r2SCAN run on a Si dangling bond (backed by three Si) near the interface of Si2N2O on Si(001), 1.0 Å into the Si from interface 2, total charge -1, reaction: Si-H → H in one of that atom's back bonds (remark: one path at one site in one model; a carrier stays in the bands, so the reacting atoms have another charge; the same calculation in HSE06 missed its lab check) finished: forward reaction barrier = 1.64 eV, activation energy of the reverse reaction = 0.24 eV, reaction energy, ΔE = 1.40 eV
RPBE on r2SCAN+rVV10 geometries run on lone rhenium atom on a free-standing one-layer 1H-MoS2 membrane with one vacant S column (two S atoms missing) (remark: the same calculation in r2SCAN+rVV10 missed its lab check) finished: energy of the most strongly bound site measured from the adatom state on the pristine sheet = -2.50 eV, saddle-point energy for permeation through the sheet, relative to an adatom on the pristine sheet = -0.07 eV
transition-state theory on r2SCAN+rVV10 run on β-Si3N4(0001) terminated with 6.0 NH2 and 6.0 NH groups per nm², reaction N-GaMe2* + NH3 → N-GaMe(NH2)* + CH4 (co-reactant's ligand exchange; following N-H* + GaMe3 → N-GaMe2* + CH4; the grafted Ga is bonded to one N and one NH2 of the surface), surface cell area 1.50 nm² (remark: this method missed its lab check on barriers) finished: lg(r/s⁻¹) per free surface site, gas → TS, 1 Torr, 100 °C = -10.9, lg(r/s⁻¹) per free surface site, gas → TS, 1 Torr, 200 °C = -7.7, lg(r/s⁻¹) per free surface site, gas → TS, 1 Torr, 300 °C = -5.6, lg(r/s⁻¹) per free surface site, gas → TS, 1 Torr, 400 °C = -4.1, log10[k(100 °C)/s⁻¹], starting from the adsorbed state = -6.1, log10[k(200 °C)/s⁻¹], starting from the adsorbed state = -1.8
RPBE on PBEsol geometries run on cubic Ta in Im-3m, no. 229, magnesium replacing tantalum at the pure screw (1/2)⟨111⟩ dislocation, slip vector 1/2⟨111⟩, line sense along ⟨111⟩, one defect per 8.5 Å of dislocation length (remark: the same calculation in r2SCAN missed its lab check) finished: segregation energy to the dislocation, sign chosen so that positive means attraction = 0.14 eV
PBEsol (partly with r2SCAN force constants) + T-matrix and Boltzmann transport run on C in Fd-3m, Y on C's site, neutral, 1 unpaired electron (remark: the same calculation in r2SCAN missed its lab check; leaves out scattering by the defect's spin or reorientation; from a small supercell, whose images affect the defect strongly; rough, as an atom is too loosely held to be harmonic; rough, as its distortion may be an artifact of one k-point) finished: lattice contribution to the thermal conductivity at 300 K with 1 × 10¹⁷ defects per cm³ = 2290 W m-1 K-1, κph (T = 300 K, n_def = 1 × 10¹⁸ cm⁻³) = 2080 W m-1 K-1, lattice thermal conductivity at 300 K for a defect concentration of 1 × 10¹⁹ cm⁻³ = 1260 W m-1 K-1, phononic thermal conductivity at 300 K with 1 × 10²⁰ defects per cubic centimeter = 328 W m-1 K-1
B2GP-PLYP-D3(BJ)//ωB97X-D3(BJ) run on gaseous RuO2I2, name: diiododioxoruthenium (remark: not checked against measurements) finished: adiabatic ionization energy (AIE) including structural rearrangement of the cation = 9.20 eV, adiabatic electron affinity = 2.73 eV
ωB97M(2)//PBE0-D3(BJ) run on gas-phase reaction [In(NMe2)]2 → 2 In(NMe2) (remark: not checked against measurements) finished: heat of dissociation at 298 K = 117.0 kJ/mol
r2SCAN+rVV10 run on pseudomorphic gold on iridium (111) finished: ε∥ vs. own fcc (111) (+ tensile, − compressive) = -6.5 %
HSE06 on r2SCAN+rVV10 geometries run on (21-30)-plane 180° domain wall of wz-AlN, IDB* wall with one kink per 2.5 unit cells, moving by kink propagation, +2% biaxial strain in the basal plane (remark: not checked against measurements) finished: EDW = 255.2 mJ/m², areal energy barrier for rigid domain-wall motion by one step = 160.2 mJ/m²
r2SCAN on r2SCAN+rVV10 geometries run on substrate-free HfO2 film with a thickness of 6 cation layers, cut parallel to the (010) plane of the polar Pca21 crystal, polarization axis c, lattice free to relax in plane, areas based on the as-cleaved geometry, adsorbate-free (remark: not checked against measurements) finished: E_surf (mean of both faces) = 2.06 J/m^2, E − E(bulk monoclinic P21/c) = 625.5 meV per cation, E_rel of the parent crystal (reference: bulk monoclinic P21/c) = 61.7 meV per cation, abs(E_vac(top face) − E_vac(bottom face)) = 0.00 eV
harmonic transition-state theory on optB88-vdW//rev-vdW-DF2 run on Me-amd* + H2O* → HMe-amd* + OH* on the Ru(0001) surface, HMe-amd: N,N'-dimethylacetamidine, Me-amd: N,N'-dimethylacetamidinate (remark: the same calculation in rev-vdW-DF2 missed its lab check on barriers) finished: 200 °C forward rate constant per site at unit coverages, log10(k/s⁻¹) = 9.2, 300 °C forward rate constant per site at unit coverages, log10(k/s⁻¹) = 9.4, 400 °C forward rate constant per site at unit coverages, log10(k/s⁻¹) = 9.5, common logarithm of the rate constant of the back reaction in s⁻¹ per site, at 300 °C and unit coverages = 10.8
transition-state theory on ωB97M-V//r2SCAN+rVV10 run on methylated amorphous SiO2 (a model of SiOCH), with 2.8 Si-CH3 and 1.4 OH per nm², reaction [CH3O3S]* + Ru(tmm)(CO)3 → [CH3O3S]Ru(tmm)(CO)2* + CO (Ru(tmm)(CO)3 = tricarbonyl(trimethylenemethane)ruthenium) at a full inhibitor layer of methanesulfonic acid (bound by MeSO3H + OH* → CH3SO3* + H2O; 0.7 per nm²), 1.45 nm² cell, gas at 10 Pa (remark: not checked against measurements; an unconfirmed saddle; one patch of a glass that a learned potential made; the slab may have a lower form; with estimated vibrations) finished: log10 of the site-normalized net reaction rate in s⁻¹ at 150 °C, with competing channels neglected = -16.5, log10 of the site-normalized net reaction rate in s⁻¹ at 250 °C, with competing channels neglected = -13.5, log10 of the site-normalized net reaction rate in s⁻¹ at 350 °C, with competing channels neglected = -11.4
LAK + Landauer transport run on Si at the Σ3 (112)[1-10] CTB in BCC Mo, replacing Mo, 2.74 solute atoms per nm² (remark: the same calculation in r2SCAN missed its lab check on pure metals' clean boundaries; may not be converged) finished: change in specific resistance relative to the clean grain boundary = 0.324 fΩ m², areal resistance = 1.00 fΩ m², ⟨R⟩, average electron reflection probability = 53.6 %, Landauer conductance per unit cross-sectional area = 0.5355 ×10¹⁵ S/m²
binary-encounter-Bethe (BEB) theory on Hartree-Fock orbitals with an ωB97M-V threshold run on gaseous ZnMe(NMe2), name: (dimethylamido)(methyl)zinc (remark: not checked against measurements) finished: Maxwellian-averaged ionization rate coefficient at an electron temperature of 2 eV = 6.4e-16 m³/s, Maxwellian-averaged ionization rate coefficient at an electron temperature of 3 eV = 3.8e-15 m³/s, Maxwellian-averaged ionization rate coefficient at an electron temperature of 5 eV = 2e-14 m³/s, Maxwellian-averaged ionization rate coefficient at an electron temperature of 10 eV = 9.8e-14 m³/s
r2SCAN run on Dy2O3 in Ia-3, Sb on Dy's site, on the 8a site with 6 O neighbours at a mean 2.28 Å finished: r_min(Sb–O), charge state q = +2 = 2.03 Å, Sb displacement from the ideal lattice site, charge state +2 = 0.01 Å
RPBE//rev-vdW-DF2 run on elementary step CH3NH* → CH3* + NH* on NiAl(110) with mixed Al/Ni termination finished: activation energy (Ea) relative to the adsorbed reactant state = 1.75 eV